Computed values

amorphous indium gallium zinc oxide with an atomic ratio of In:Ga:Zn = 3:1:1, In atom (bonded to 5 O; to 6 O without the defect; 2.63 Å from the defect) at an O vacancy (charge 0; the missing O was bonded to 3 In and 1 Ga; nearest metals In at 1.7 Å, Ga at 1.7 Å, In at 2.6 Å, In at 2.8 Å and In at 3.5 Å); LAK on r²SCAN geometries (remark: such values missed their lab check, which had only other elements; a learned potential made the glass); ¹¹⁵In quadrupolar coupling constant C_Q: -275 MHz
Si0.25Ge0.75(001) slab with 2×1 reconstruction and H passivation of the remaining surface sites, band of the rock of GeH3 bonded to Si (mixed with the motion of the slab's own bonds; 4 modes per cell) at the reacting site after the step Ge2H6(g) → GeH3* + GeH3* (at the two atoms of one dimer (bare Si and bare Si)), cell area 2.5 nm²; DFT-PBEsol (remark: the product may have lower forms); intensity-weighted harmonic frequency ΣI_iω_i/ΣI_i: 448 cm⁻¹
aqueous [CoCl2(OH)(H2O)2]⁻, trigonal bipyramidal, quartet; ωB97M-V/SMD//B3LYP-D4 with 12 explicit outer waters; net IAO charge on the outer-sphere waters: -0.29 e
Y_Al–O_N pair at the 180° (10-10) domain wall in wurtzite AlN, zigzag inversion domain boundary (IDB*), charge state q = +1, defect at fractional coordinates (0.333, 0.667, 0) and (0.333, 0.667, -0.5) of the non-polar parent cell, one defect per 93 Å² of wall, planar wall motion; r²SCAN on r²SCAN+rVV10 geometries (remark: not checked against measurements); domain-wall propagation barrier in the absence of the defect, at equal wall area: 3.110 eV
pair of neutral F and Ne atoms in vacuum, lowest-lying state found, measured from the free-atom dissociation limit; scalar-relativistic Hartree-Fock (remark: not checked against measurements); interaction energy at a separation of 0.3 Å: 961.6 eV; interaction energy at a separation of 0.35 Å: 663.8 eV; interaction energy at a separation of 0.4 Å: 467.5 eV; interaction energy at a separation of 0.45 Å: 334.2 eV; interaction energy at a separation of 0.5 Å: 241.2 eV; interaction energy at a separation of 0.6 Å: 130.2 eV
0.25 ML O(hcp)/Ru(0001)-(2×2), C atom (bonded to 3 H and Si; one of 2 alike) of intact adsorbed SiMe2Cl2, at a coverage of 0.99/nm²; r²SCAN on r²SCAN+rVV10 geometries (remark: at best metastable, as a reacted form is lower); Bader effective charge of carbon in the ground state: -0.73 e; Bader charge of C with the core hole (hole charge included): -1.44 e; extra electrons in the adsorbate's Bader volumes with the core hole relative to the ground state (overestimate of charge transfer): 0.27
amorphous MoO3 with an OH density of 4.1 nm⁻², as a model of native Mo oxide, reaction O-H* + Hf(OiPr)4 → O-Hf(OiPr)3* + iPrOH (Hf(OiPr)4 = tetraisopropoxohafnium), surface cell area 1.46 nm², p = 10 Pa; transition-state theory on rev-vdW-DF2//r²SCAN+rVV10 (remark: this method missed its lab check on sticking probabilities; an upper limit; no saddle was found; one patch of a glass that a learned potential made; with estimated vibrations); log10 of the reactive uptake coefficient at 250 °C: 0.0
α-cristobalite SiO2(101) with 4.9 single silanols per nm², reaction O-Hf(C5H5)(NMe2)2* + NH3 → O-Hf(NH2)(NMe2)2* + CpH (co-reactant's ligand exchange; following O-H* + HfCp(NMe2)3 → O-Hf(C5H5)(NMe2)2* + HNMe2; the grafted Hf is bonded to one O of the surface), 1.63 nm² cell; transition-state theory on r²SCAN+rVV10 (remark: this method missed its lab check on barriers; a barrierless path may exist; a higher saddle may lie on the way; the products lie above the transition state); log10 of the gas-surface reaction rate in s⁻¹ per free site at a reactant gas pressure of 1 Torr and 100 °C: -7.3; log10 of the gas-surface reaction rate in s⁻¹ per free site at a reactant gas pressure of 1 Torr and 200 °C: -5.1; log10 of the gas-surface reaction rate in s⁻¹ per free site at a reactant gas pressure of 1 Torr and 300 °C: -3.7; log10 of the gas-surface reaction rate in s⁻¹ per free site at a reactant gas pressure of 1 Torr and 400 °C: -2.7; common logarithm of the rate constant in s⁻¹ for the adsorbed reactant to cross the barrier at 100 °C: -5.8; common logarithm of the rate constant in s⁻¹ for the adsorbed reactant to cross the barrier at 200 °C: -1.9